Calculated properties

In experiments on SrHfO3 (monoclinic), the formation enthalpy is -1827 kJ/mol, or -3.787 eV/atom. At the GGA-PBEsol level, cubic SrHfO<sub>3</sub> shows an E<sub>f</sub> of -3.5 eV/atom.
At the PET-OMat-S+D3(BJ) (machine-learned potential) level, FeSeS [P2<sub>1</sub>2<sub>1</sub>2, no. 18] (periodic 2/2 multilayer) shows an E<sub>f</sub> of -0.6 eV/atom.
At the PBE+D3 level, Ga<sub>3</sub>AsSb<sub>2</sub> [P3m1, no. 156] shows an E<sub>f</sub> of -0.2 eV/atom.
According to rev-vdW-DF2, SbAsS<sub>2</sub>I<sub>2</sub> [Pmc2<sub>1</sub>, no. 26] (periodic 2/2 multilayer) has an E<sub>f</sub> of -0.5 eV/atom.